Computed values

Formula & Space group & Functional & Remark & Net moment [μB per atom] \\
\hline
Mn3Al2Si3O12 & Ia-3d, No. 230 & PBEsol & in its own antiferromagnetic order & 0.0 \\
Cr2GaC & P63/mmc, No. 194 & rev-vdW-DF2 & in its own antiferromagnetic order & 0.0 \\